tetragonal CuNb2MoCo8 [P-4m2, No. 115] | MACE-MPA-0 (machine-learned potential) | elastic modulus C44 86.78 GPa | VRH Poisson's ratio 0.332 | polycrystalline longitudinal elastic wave velocity vl 5.798 km/s | transverse acoustic velocity vT in polycrystalline form 2.908 km/s | Debye temperature ΘD from the average sound velocity 420.8 K